Relaxed structures from a DFT study of interstitial Mn at the perfect screw dislocation in Si (Fd-3m)

They can include metastable forms and reference structures, such as a clean host or a free molecule. Learned potentials proposed many of the starting structures, and made any amorphous part.

The defect in the dipole's cell (MnSi576, charge +1, net moment 4 μB), relaxed in r2SCAN:
577
Lattice="20.3435 -18.8596 1.9249 19.8426 18.8596 -1.9245 0 0 15.3992" pbc="T T T"
Si 28.896 9.821 -0.967
Si 13.293 8.962 -0.656
Si 26.661 9.083 -0.748
Si 24.426 5.977 -0.58
Si 13.285 6.606 -0.611
Si 24.416 13.011 -0.578
Si 17.766 5.88 -0.465
Si 19.983 6.689 -0.467
Si 19.978 9.045 -0.493
Si 15.512 9.772 -0.533
Si 22.2 9.848 -0.546
Si 15.511 12.13 -0.487
Si 22.194 12.206 -0.483
Si 17.728 12.936 -0.428
Si 17.789 3.526 -0.342
Si 17.71 15.292 -0.295
Si 19.919 16.108 -0.285
Si 39.059 0.391 0.019
Si 19.852 18.46 -0.038
Si 5.598 0.443 0.081
Si 28.749 0.544 0.21
Si 13.502 -2.812 0.34
Si 5.489 2.787 0.36
Si 34.528 3.475 0.386
Si 26.526 -2.535 0.461
Si 32.308 2.656 0.502
Si 11.318 -3.701 0.632
Si 7.721 3.507 0.612
Si 11.309 -6.019 0.707
Si 7.717 5.881 0.714
Si 30.024 6.681 0.831
Si 30.028 9.038 0.91
Si 29.129 -8.979 1.007
Si 9.058 -6.681 1.035
Si 29.119 -6.579 1.017
Si 9.943 8.994 1.012
Si 27.773 6.02 1.145
Si 9.936 6.635 1.067
Si 27.76 3.704 1.203
Si 12.174 9.753 1.229
Si 25.55 9.854 1.228
Si 31.364 -5.895 1.267
Si 25.548 12.218 1.297
Si 31.284 -3.53 1.397
Si 6.765 -2.663 1.375
Si 12.205 2.673 1.35
Si 25.528 2.931 1.431
Si 14.414 5.842 1.356
Si 16.635 6.647 1.439
Si 23.323 6.719 1.38
Si 16.632 9.003 1.405
Si 23.321 9.075 1.364
Si 18.852 9.81 1.435
Si 14.396 12.914 1.432
Si 4.548 -3.485 1.5
Si 14.425 3.484 1.487
Si 21.103 5.917 1.464
Si 18.844 12.165 1.489
Si 21.061 12.971 1.467
Si 33.537 -2.793 1.606
Si 10.282 -0.55 1.595
Si 18.91 2.745 1.615
Si 21.12 3.563 1.577
Si 21.032 15.325 1.612
Si 25.393 0.619 1.651
Si 33.461 -0.446 1.839
Si 23.282 -0.334 1.819
Si 16.769 -0.427 1.931
Si 12.403 0.35 1.872
Si 2.198 0.419 1.909
Si 18.971 0.395 1.865
Si 35.693 0.364 1.927
Si 6.676 -0.338 2.027
Si 21.156 -3.538 2.127
Si 23.313 -2.692 2.088
Si 19.159 -16.117 2.182
Si 21.371 -15.301 2.203
Si 16.823 -2.78 2.158
Si 21.352 -12.945 2.331
Si 19.078 -6.702 2.322
Si 21.29 -5.887 2.328
Si 14.614 -3.587 2.274
Si 35.656 2.71 2.265
Si 4.362 3.573 2.286
Si 16.883 -12.218 2.368
Si 23.572 -12.142 2.411
Si 16.873 -9.861 2.415
Si 23.575 -9.781 2.441
Si 19.094 -9.057 2.373
Si 14.632 -5.941 2.407
Si 14.66 -13.022 2.456
Si 25.818 -6.613 2.54
Si 10.153 -2.774 2.501
Si 31.171 3.49 2.54
Si 12.419 -9.085 2.613
Si 25.8 -8.977 2.594
Si 12.418 -6.738 2.62
Si 28.846 0.555 2.723
Si 8.815 2.867 2.659
Si 31.161 5.854 2.682
Si 26.617 -2.487 2.908
Si 8.71 0.56 2.93
Si 28.898 9.832 2.891
Si 7.937 -5.865 3.029
Si 28.055 -5.904 3.021
Si 28.926 2.86 3.03
Si 11.067 5.838 3.064
Si 26.669 6.722 3.134
Si 26.667 9.08 3.132
Si 32.527 -6.755 3.172
Si 7.946 -3.496 3.15
Si 11.064 3.475 3.186
Si 13.29 6.627 3.245
Si 13.29 8.987 3.199
Si 24.441 5.956 3.309
Si 15.513 9.78 3.318
Si 22.194 9.845 3.306
Si 24.411 13.002 3.262
Si 26.711 -0.184 3.387
Si 24.448 3.603 3.407
Si 17.757 5.874 3.384
Si 19.976 6.684 3.383
Si 19.973 9.04 3.356
Si 15.511 12.136 3.365
Si 22.189 12.201 3.366
Si 17.727 12.944 3.425
Si 34.734 -3.588 3.485
Si 30.405 -2.798 3.492
Si 3.397 -2.716 3.483
Si 15.561 2.7 3.466
Si 22.238 2.79 3.522
Si 17.776 3.518 3.506
Si 36.942 -2.779 3.568
Si 17.703 15.3 3.562
Si 19.912 16.113 3.572
Si 3.241 -0.376 3.823
Si 20.084 -0.391 3.816
Si 36.877 -0.425 3.797
Si 15.598 0.358 3.81
Si 22.268 0.439 3.757
Si 39.085 0.39 3.841
Si 19.834 18.463 3.836
Si 28.296 -3.689 3.934
Si 24.62 -3.481 3.931
Si 13.375 -0.459 3.919
Si 5.406 0.436 3.899
Si 32.495 0.365 3.888
Si 22.496 -16.092 4.101
Si 18.033 -15.34 4.139
Si 17.934 -3.567 4.106
Si 20.138 -2.742 4.06
Si 17.971 -5.921 4.241
Si 13.486 -2.803 4.193
Si 30.374 -0.533 4.188
Si 5.473 2.794 4.212
Si 18.011 -12.983 4.272
Si 24.69 -12.935 4.338
Si 20.232 -12.174 4.264
Si 20.226 -9.815 4.3
Si 22.451 -9.009 4.345
Si 15.754 -6.724 4.32
Si 22.439 -6.646 4.281
Si 34.527 3.496 4.252
Si 13.546 -12.236 4.427
Si 15.76 -9.08 4.356
Si 24.665 -5.829 4.38
Si 11.256 -3.525 4.448
Si 32.304 2.691 4.389
Si 26.913 -12.163 4.518
Si 13.543 -9.884 4.492
Si 26.927 -9.811 4.539
Si 11.267 -5.899 4.545
Si 7.659 3.678 4.501
Si 7.676 5.995 4.585
Si 30.029 6.651 4.674
Si 30.023 9.015 4.754
Si 29.186 -9.171 4.857
Si 29.224 -6.855 4.865
Si 9.052 -6.665 4.896
Si 9.94 6.615 4.941
Si 9.967 8.956 4.91
Si 27.813 5.882 5.006
Si 31.449 -6.054 5.111
Si 27.849 3.501 5.081
Si 12.185 9.745 5.119
Si 25.534 9.876 5.077
Si 6.77 -2.695 5.196
Si 12.211 2.647 5.23
Si 14.412 5.83 5.207
Si 23.313 6.722 5.236
Si 23.314 9.077 5.217
Si 25.532 12.229 5.151
Si 31.609 -3.732 5.254
Si 4.55 -3.501 5.339
Si 25.623 2.775 5.298
Si 14.431 3.468 5.341
Si 21.096 5.917 5.315
Si 16.632 6.643 5.291
Si 16.631 9.002 5.256
Si 18.852 9.811 5.285
Si 18.848 12.168 5.339
Si 14.412 12.905 5.302
Si 21.066 12.977 5.317
Si 21.112 3.562 5.428
Si 33.732 -2.806 5.47
Mn 26.336 -2.016 5.501
Si 25.687 0.406 5.51
Si 8.687 0.53 5.451
Si 18.901 2.745 5.461
Si 21.04 15.333 5.461
Si 6.569 -0.372 5.733
Si 16.77 -0.431 5.734
Si 23.441 -0.357 5.679
Si 33.679 -0.443 5.718
Si 18.958 0.393 5.693
Si 2.197 0.418 5.808
Si 35.841 0.374 5.783
Si 12.294 0.322 5.866
Si 19.168 -16.119 6.025
Si 21.38 -15.311 6.047
Si 21.34 -3.539 5.972
Si 16.814 -2.781 6.003
Si 23.6 -2.702 5.959
Si 14.606 -3.593 6.121
Si 35.685 2.713 6.109
Si 4.359 3.574 6.142
Si 21.357 -12.955 6.178
Si 16.89 -12.206 6.221
Si 19.108 -9.045 6.225
Si 19.096 -6.688 6.174
Si 14.63 -5.947 6.248
Si 21.323 -5.888 6.183
Si 14.668 -13.008 6.318
Si 23.576 -12.155 6.258
Si 16.884 -9.848 6.267
Si 23.57 -9.799 6.286
Si 12.411 -9.088 6.435
Si 25.799 -9.024 6.428
Si 12.408 -6.731 6.422
Si 25.805 -6.658 6.363
Si 28.252 -3.735 6.417
Si 8.822 2.749 6.37
Si 31.135 3.479 6.43
Si 10.157 -2.884 6.493
Si 31.141 5.851 6.544
Si 28.071 -6.046 6.703
Si 30.386 -0.604 6.701
Si 28.893 9.813 6.732
Si 10.262 -0.58 6.774
Si 7.918 -5.86 6.888
Si 11.052 5.82 6.93
Si 26.661 6.719 6.931
Si 7.912 -3.496 7.029
Si 30.388 -2.915 7.047
Si 28.925 2.744 7.044
Si 11.032 3.459 7.022
Si 26.66 9.07 6.95
Si 32.544 -6.763 7.082
Si 24.45 5.908 7.124
Si 13.287 6.596 7.098
Si 13.301 8.949 7.058
Si 24.413 13.014 7.123
Si 24.466 3.539 7.229
Si 17.762 5.882 7.237
Si 19.979 6.691 7.235
Si 19.974 9.047 7.209
Si 15.515 9.768 7.176
Si 22.194 9.854 7.157
Si 15.519 12.124 7.227
Si 22.189 12.212 7.22
Si 3.414 -2.716 7.327
Si 15.575 2.709 7.324
Si 17.733 12.937 7.281
Si 34.784 -3.602 7.389
Si 22.242 2.766 7.352
Si 17.784 3.528 7.359
Si 17.724 15.291 7.432
Si 19.927 16.112 7.43
Si 36.969 -2.778 7.457
Si 26.698 -0.452 7.647
Si 20.076 -0.402 7.635
Si 32.413 0.321 7.593
Si 15.724 0.367 7.647
Si 22.28 0.413 7.577
Si 13.56 -0.45 7.736
Si 3.371 -0.373 7.683
Si 36.882 -0.427 7.699
Si 39.069 0.394 7.717
Si 19.854 18.463 7.665
Si 5.595 0.444 7.782
Si 17.968 -3.564 7.925
Si 20.198 -2.752 7.875
Si 22.49 -16.088 7.962
Si 18.05 -15.33 7.984
Si 24.697 -3.522 7.995
Si 13.49 -2.81 8.04
Si 28.788 0.518 7.965
Si 18.02 -12.977 8.12
Si 20.238 -12.174 8.11
Si 20.23 -9.819 8.149
Si 22.447 -6.663 8.136
Si 17.97 -5.918 8.087
Si 5.486 2.788 8.061
Si 34.534 3.475 8.09
Si 24.691 -12.931 8.198
Si 15.757 -9.079 8.206
Si 22.453 -9.02 8.194
Si 15.749 -6.722 8.169
Si 24.675 -5.875 8.236
Si 26.939 -2.752 8.174
Si 32.315 2.651 8.213
Si 13.531 -12.228 8.281
Si 13.528 -9.863 8.34
Si 11.31 -3.703 8.331
Si 7.718 3.508 8.314
Si 26.907 -12.136 8.416
Si 26.916 -9.786 8.416
Si 11.306 -6.021 8.407
Si 7.713 5.882 8.42
Si 30.019 6.669 8.532
Si 30.024 9.028 8.609
Si 29.167 -9.103 8.697
Si 29.191 -6.758 8.687
Si 9.055 -6.687 8.735
Si 27.767 5.997 8.844
Si 9.931 6.633 8.794
Si 9.938 8.992 8.752
Si 27.759 3.675 8.906
Si 12.172 9.746 8.94
Si 25.549 9.85 8.923
Si 31.394 -5.936 8.957
Si 25.547 12.215 8.993
Si 31.417 -3.562 9.084
Si 6.759 -2.661 9.076
Si 12.202 2.676 9.061
Si 14.413 5.841 9.065
Si 16.633 6.647 9.143
Si 23.328 6.702 9.061
Si 16.631 9.003 9.114
Si 23.323 9.063 9.052
Si 18.85 9.812 9.139
Si 14.39 12.909 9.142
Si 4.542 -3.483 9.203
Si 25.577 2.766 9.161
Si 14.423 3.484 9.19
Si 21.106 5.907 9.156
Si 18.843 12.167 9.197
Si 21.058 12.977 9.171
Si 33.629 -2.806 9.295
Si 10.278 -0.549 9.293
Si 18.911 2.738 9.305
Si 21.123 3.55 9.267
Si 21.034 15.329 9.325
Si 33.491 -0.46 9.539
Si 25.49 0.395 9.453
Si 16.77 -0.431 9.623
Si 23.321 -0.387 9.553
Si 2.2 0.422 9.611
Si 12.398 0.352 9.575
Si 18.974 0.386 9.555
Si 35.711 0.364 9.627
Si 6.673 -0.336 9.729
Si 21.293 -3.544 9.845
Si 16.829 -2.784 9.832
Si 19.164 -16.115 9.882
Si 21.374 -15.301 9.903
Si 23.511 -2.726 9.854
Si 21.351 -12.947 10.031
Si 19.091 -6.7 10.02
Si 21.311 -5.895 10.03
Si 14.616 -3.59 9.957
Si 35.662 2.708 9.967
Si 4.364 3.579 9.988
Si 16.887 -12.217 10.068
Si 23.57 -12.147 10.11
Si 16.879 -9.859 10.114
Si 23.569 -9.79 10.141
Si 19.101 -9.055 10.072
Si 14.631 -5.944 10.103
Si 14.663 -13.022 10.158
Si 25.798 -6.636 10.228
Si 10.146 -2.773 10.198
Si 31.158 3.482 10.249
Si 12.416 -9.09 10.312
Si 25.79 -8.989 10.292
Si 12.417 -6.742 10.318
Si 28.084 -3.549 10.328
Si 8.813 2.87 10.361
Si 31.155 5.848 10.384
Si 28.038 -5.904 10.503
Si 28.795 0.553 10.488
Si 8.709 0.563 10.63
Si 28.895 9.83 10.587
Si 7.935 -5.867 10.726
Si 7.942 -3.497 10.848
Si 28.907 2.862 10.754
Si 11.06 5.852 10.786
Si 26.664 6.719 10.826
Si 26.665 9.076 10.826
Si 32.523 -6.763 10.883
Si 11.06 3.483 10.899
Si 13.283 8.993 10.911
Si 30.269 -2.799 10.995
Si 24.44 5.937 10.981
Si 13.287 6.631 10.953
Si 15.508 9.782 11.026
Si 22.196 9.844 10.993
Si 24.413 13.001 10.959
Si 24.447 3.582 11.072
Si 17.759 5.87 11.081
Si 19.978 6.681 11.074
Si 19.976 9.037 11.052
Si 15.5 12.139 11.077
Si 22.192 12.2 11.06
Si 17.718 12.946 11.132
Si 34.719 -3.595 11.22
Si 3.398 -2.713 11.191
Si 15.561 2.697 11.162
Si 22.235 2.777 11.209
Si 17.776 3.514 11.197
Si 36.929 -2.782 11.291
Si 26.749 -0.349 11.343
Si 17.687 15.301 11.28
Si 19.901 16.113 11.283
Si 3.242 -0.372 11.526
Si 20.077 -0.399 11.505
Si 36.878 -0.428 11.504
Si 15.594 0.354 11.502
Si 22.261 0.428 11.456
Si 39.084 0.389 11.546
Si 19.832 18.463 11.542
Si 13.372 -0.463 11.615
Si 5.407 0.442 11.601
Si 32.497 0.353 11.573
Si 20.126 -2.753 11.716
Si 22.498 -16.088 11.803
Si 18.037 -15.34 11.84
Si 17.925 -3.573 11.772
Si 30.376 -0.56 11.834
Si 17.97 -5.925 11.935
Si 24.631 -3.489 11.865
Si 13.484 -2.807 11.879
Si 5.475 2.8 11.914
Si 34.522 3.489 11.95
Si 18.011 -12.984 11.973
Si 24.69 -12.927 12.04
Si 20.231 -12.177 11.965
Si 20.223 -9.82 12.002
Si 22.445 -9.016 12.048
Si 15.753 -6.728 12.016
Si 22.438 -6.657 11.987
Si 13.542 -12.241 12.127
Si 15.758 -9.084 12.054
Si 24.659 -5.848 12.094
Si 11.253 -3.527 12.14
Si 26.845 -2.659 12.068
Si 32.3 2.681 12.085
Si 26.913 -12.147 12.221
Si 13.54 -9.888 12.191
Si 26.914 -9.792 12.242
Si 11.265 -5.9 12.242
Si 7.661 3.688 12.202
Si 7.674 6.008 12.284
Si 30.023 6.658 12.372
Si 29.138 -9.041 12.536
Si 29.143 -6.678 12.52
Si 30.022 9.02 12.452
Si 9.051 -6.667 12.592
Si 9.919 6.685 12.637
Si 9.92 9.057 12.602
Si 27.805 5.897 12.705
Si 31.402 -6.026 12.789
Si 27.804 3.525 12.785
Si 12.161 9.779 12.815
Si 25.536 9.876 12.772
Si 25.535 12.229 12.847
Si 31.385 -3.709 12.898
Si 6.775 -2.694 12.895
Si 12.216 2.642 12.929
Si 14.415 5.828 12.906
Si 23.309 6.731 12.907
Si 23.314 9.082 12.901
Si 4.557 -3.501 13.039
Si 25.559 2.832 13.002
Si 14.435 3.466 13.04
Si 21.095 5.919 13.005
Si 16.637 6.64 12.988
Si 16.634 8.999 12.954
Si 18.855 9.808 12.982
Si 18.849 12.165 13.036
Si 14.377 12.921 13
Si 21.069 12.973 13.014
Si 33.577 -2.811 13.141
Si 8.69 0.532 13.15
Si 21.104 3.566 13.111
Si 25.627 0.499 13.233
Si 18.896 2.745 13.151
Si 21.046 15.33 13.158
Si 33.655 -0.45 13.416
Si 6.572 -0.371 13.432
Si 16.759 -0.433 13.425
Si 23.415 -0.352 13.38
Si 18.943 0.393 13.378
Si 2.197 0.42 13.511
Si 35.823 0.363 13.484
Si 12.298 0.317 13.566
Si 19.169 -16.12 13.728
Si 21.38 -15.31 13.749
Si 21.207 -3.536 13.673
Si 16.799 -2.784 13.676
Si 23.389 -2.703 13.657
Si 14.597 -3.597 13.805
Si 35.677 2.705 13.807
Si 4.361 3.58 13.844
Si 21.356 -12.954 13.88
Si 16.885 -12.211 13.921
Si 19.098 -9.052 13.925
Si 19.086 -6.697 13.875
Si 14.629 -5.949 13.943
Si 21.303 -5.886 13.881
Si 14.663 -13.014 14.018
Si 23.575 -12.15 13.961
Si 16.877 -9.855 13.967
Si 23.566 -9.793 13.992
Si 12.409 -9.088 14.133
Si 25.792 -9.009 14.139
Si 12.407 -6.731 14.119
Si 25.782 -6.645 14.074
Si 8.824 2.752 14.065
Si 31.125 3.487 14.12
Si 27.949 -3.469 14.247
Si 10.165 -2.883 14.192
Si 31.138 5.857 14.24
Si 27.989 -5.838 14.373
Si 30.353 -0.577 14.353
Si 10.265 -0.579 14.474
Si 7.921 -5.86 14.586
Si 11.05 5.834 14.603
Si 26.657 6.737 14.633
Si 7.919 -3.495 14.728
Si 30.208 -2.868 14.735
Si 28.908 2.772 14.728
Si 11.034 3.469 14.708
Si 32.498 -6.726 14.775
Si 24.415 3.64 14.904
Si 3.419 -2.717 15.025
Si 15.58 2.706 15.023
Si 22.218 2.797 15.048
Si 34.678 -3.585 15.072
Si 36.899 -2.779 15.151
Si 22.235 0.445 15.249
Si 20.04 -0.389 15.329
Si 26.576 -0.252 15.265
Si 32.381 0.327 15.281
Si 15.728 0.364 15.347
Si 13.566 -0.455 15.435
Si 3.373 -0.374 15.382
Si 36.867 -0.428 15.4
Si 17.896 -3.565 15.624
Si 24.434 -3.504 15.627
Si 20.086 -2.742 15.562
Si 22.492 -16.086 15.664
Si 18.044 -15.336 15.684
Si 18.015 -12.982 15.82
Si 20.233 -12.177 15.81
Si 20.222 -9.822 15.85
Si 22.433 -6.661 15.841
Si 17.957 -5.92 15.785
Si 24.695 -12.922 15.899
Si 15.751 -9.081 15.905
Si 22.442 -9.017 15.898
Si 15.741 -6.725 15.868
Si 24.652 -5.845 15.943
Si 13.528 -12.227 15.979
Si 13.524 -9.863 16.039
Si 26.911 -12.123 16.119
Si 26.916 -9.769 16.116
